LiAgS [Cmcm], (1 0 0) surface, 9.0 Å film by PBE+D3(BJ) → computed band gap 2.16 eV
Mo₂WS₃Se₃ [Cm], neutral point defect V_S (site 1 of 3), 27-atom cell, from the pure elements by r²SCAN+rVV10 (remark: doubtful: it includes the strain energy of another functional's geometry) → formation energy 3.37 eV
ordered Zr₀.₅Ti₀.₅GeSi [C2], (1 0 0) surface, 4.4 Å film by GGA-PBEsol → mean distance to the nearest neighbour 2.530 Å, distance between the film's outermost nuclei 2.849 Å, shortest distance between two atoms 2.494 Å
ordered Ga₀.₅Al₀.₅N [P3m1], (112̄0) surface, 7.9 Å film by HSE06@PBE → computed band gap 3.44 eV
AlBSb₂ [R3m] by PET-MAD-S 1.6 (machine-learned potential) → formation energy 0.23 eV per atom
Pt4GeSi [C2/m], (010) surface, 8.0 Å film by GGA-PBEsol → work function 4.99 eV
ordered SnS₁.₅Se₀.₅ [Cm], nanosheet, 2 layers by r²SCAN+rVV10 (remark: doubtful) → electron affinity 5.42 eV
ordered In₀.₈Al₀.₂As [R3m] by GGA-PBEsol → lowest optical phonon at the zone centre (negative if imaginary) 31.39 cm⁻¹
ReNa₂I₆ [R3̄] by DFT-LDA (remark: doubtful: it includes the strain energy of another functional's geometry) → formation energy -0.81 eV per atom
Bi₂Sn₆AuNi [C2], point defect In_Sn (site 1 of 3), 16.7% In by GGA-PBE → density of states within about 0.4 eV of the Fermi level 0.482 states/eV per atom
Ga5Al3N3Sb5 [P3m1] by PBE+D2 → density of states within about 0.4 eV of the Fermi level 0.213 states/eV per atom
Al₃CuNiIr [P4mm], (1 1 0) surface, 8.4 Å film by GGA-PBE → density of states within about 0.2 eV of the Fermi level 0.398 states/eV per atom
R-Nb₂O₅, (1 0 0) surface, 19.3 Å film by RPBE → ionization energy 5.39 eV; vs lab value: Nb2O5 (phase not stated): ionisation energy 7.79 eV
GaSc2AlB2N6 [Cm] by PET-OMAD-S (machine-learned potential) → elastic Debye temperature 665.9 K
SiO₂ [Pna2₁], (0 1 0) surface, 14.2 Å film by GGA-PBE → electron affinity 4.29 eV; vs lab value: SiO2 (amorphous): electron affinity 0.9 eV (300 K, approximate)
Cd6SSe5 [P3m1], Te substituting for Se (site 3 of 5), 1 in 15 by GGA-PBEsol → lattice constant a 4.292 Å, lattice constant c 21.03 Å, mean distance from the doped site to its 4 nearest neighbours 2.774 Å, change in volume per atom 1.107 %